O-vacancy defect close to the Al2O3 (amorphous)/ZnO(11-20) heterointerface, 0.5 Å from interface 1 in a-Al2O3, coordinated by 2 Al and 1 Zn
functional: HISS
remark: one site in one model; shallow levels aren't counted; a lower structure may be missing
stable charge state across the ZnO band gap: 2 e